r2SCAN+rVV10 predicts that amorphous Al50Ta50 oxide (remark: a learned potential made the glass) has an electronic dielectric constant ε<sub>el</sub> of 3.58 and a static relative permittivity of 12.6. r2SCAN+rVV10 gives a-Si<sub>0.535</sub>N<sub>0.465</sub>:H (14 at.% H, mass density 2.864 g cm⁻³) (remark: a learned potential made the glass) an electronic dielectric constant ε<sub>el</sub> of 6.27 and a static relative permittivity of 10.2. r2SCAN+rVV10 predicts that amorphous zinc germanium oxide (Zn<sub>0.8</sub>Ge<sub>0.2</sub>O<sub>1.2</sub>) (remark: a learned potential made the glass) has an electronic dielectric constant ε<sub>el</sub> of 3.85 and a static relative permittivity of 11.2. r2SCAN+rVV10 predicts that a-(Zr<sub>0.93</sub>Hf<sub>0.07</sub>)O<sub>2</sub> (remark: a learned potential made the glass) has an electronic dielectric constant ε<sub>el</sub> of 4.77 and a static relative permittivity of 25.9. r2SCAN+rVV10 gives amorphous Y3Al5O12 (remark: a learned potential made the glass) an electronic dielectric constant ε<sub>el</sub> of 3.19 and a static relative permittivity of 11.1. r2SCAN+rVV10 gives a-Al-La-O (cation ratio Al:La = 53:47) (remark: a learned potential made the glass) an electronic dielectric constant ε<sub>el</sub> of 3.50 and a static relative permittivity of 15.9. r2SCAN+rVV10 predicts that amorphous In41Sn23Zn22W14 oxide (remark: a learned potential made the glass) has an electronic dielectric constant ε<sub>el</sub> of 4.29 and a static relative permittivity of 15.8. r2SCAN+rVV10 gives a-B<sub>0.932</sub>N<sub>0.068</sub>:H (27 at.% H, mass density 1.881 g cm⁻³) (remark: a learned potential made the glass; the alloy has partly unmixed) an electronic dielectric constant ε<sub>el</sub> of 8.43 and a static relative permittivity of 10.4. r2SCAN+rVV10 gives amorphous zinc silicon tin oxide (Si/(Zn+Si+Sn) = 0.3, Sn/(Zn+Si+Sn) = 0.14) (remark: a learned potential made the glass) an electronic dielectric constant ε<sub>el</sub> of 3.31 and a static relative permittivity of 9.87. r2SCAN+rVV10 gives a-HfYLaON (28.4 at.% Hf, 6.7 at.% Y, 2.2 at.% La, 47.6 at.% O and 15 at.% N) (remark: a learned potential made the glass) an electronic dielectric constant ε<sub>el</sub> of 4.88 and a static relative permittivity of 21.8. r2SCAN+rVV10 gives amorphous indium aluminum gallium silicon oxide (Al/(In+Al+Ga+Si) = 0.3, Ga/(In+Al+Ga+Si) = 0.11, Si/(In+Al+Ga+Si) = 0.06) (remark: a learned potential made the glass) an electronic dielectric constant ε<sub>el</sub> of 3.71 and a static relative permittivity of 13.3. r2SCAN+rVV10 gives a-SiO<sub>2</sub> (remark: a learned potential made the glass) an electronic dielectric constant ε<sub>el</sub> of 2.16 and a static relative permittivity of 3.87. r2SCAN+rVV10 gives amorphous Hf64Al36 oxide (remark: a learned potential made the glass) an electronic dielectric constant ε<sub>el</sub> of 3.89 and a static relative permittivity of 16.7. r2SCAN+rVV10 gives amorphous aluminum silicon oxide (Al<sub>0.91</sub>Si<sub>0.09</sub>O<sub>1.545</sub>) (remark: a learned potential made the glass) an electronic dielectric constant ε<sub>el</sub> of 2.80 and a static relative permittivity of 9.07. r2SCAN+rVV10 gives amorphous aluminum zirconium tantalum oxide (Al<sub>0.82</sub>Zr<sub>0.13</sub>Ta<sub>0.05</sub>O<sub>1.615</sub>) (remark: a learned potential made the glass) an electronic dielectric constant ε<sub>el</sub> of 3.23 and a static relative permittivity of 10.9. r2SCAN+rVV10 predicts that amorphous titanium lanthanum silicon oxide (La/(Ti+La+Si) = 0.26, Si/(Ti+La+Si) = 0.24) (remark: a learned potential made the glass) has an electronic dielectric constant ε<sub>el</sub> of 4.14 and a static relative permittivity of 18.3. r2SCAN+rVV10 gives amorphous aluminum silicon oxide (Si/(Al+Si) = 0.45) (remark: a learned potential made the glass) an electronic dielectric constant ε<sub>el</sub> of 2.50 and a static relative permittivity of 6.28. r2SCAN+rVV10 predicts that amorphous Si60Al40 oxynitride with 5% N (remark: a learned potential made the glass) has an electronic dielectric constant ε<sub>el</sub> of 2.41 and a static relative permittivity of 5.27. r2SCAN+rVV10 gives a-SiSrAlON (24.1 at.% Si, 14.8 at.% Sr, 3.4 at.% Al, 36.9 at.% O and 20.8 at.% N) (remark: a learned potential made the glass) an electronic dielectric constant ε<sub>el</sub> of 3.11 and a static relative permittivity of 9.85. r2SCAN+rVV10 gives amorphous silicon sodium aluminum oxide (Na/(Si+Na+Al) = 0.32, Al/(Si+Na+Al) = 0.27) (remark: a learned potential made the glass) an electronic dielectric constant ε<sub>el</sub> of 2.26 and a static relative permittivity of 6.44. r2SCAN+rVV10 gives amorphous Zr63Ta20La17 oxide (remark: a learned potential made the glass) an electronic dielectric constant ε<sub>el</sub> of 4.48 and a static relative permittivity of 21.3. r2SCAN+rVV10 predicts that amorphous indium magnesium aluminum oxide (Mg/(In+Mg+Al) = 0.18, Al/(In+Mg+Al) = 0.14) (remark: a learned potential made the glass) has an electronic dielectric constant ε<sub>el</sub> of 3.99 and a static relative permittivity of 14.2. r2SCAN+rVV10 predicts that amorphous In79Ga21 oxide (remark: a learned potential made the glass) has an electronic dielectric constant ε<sub>el</sub> of 4.37 and a static relative permittivity of 18.7. r2SCAN+rVV10 gives a-YAlHfON (16.2 at.% Y, 14.5 at.% Al, 11.9 at.% Hf, 32.1 at.% O and 25.2 at.% N) (remark: a learned potential made the glass) an electronic dielectric constant ε<sub>el</sub> of 4.78 and a static relative permittivity of 19.1.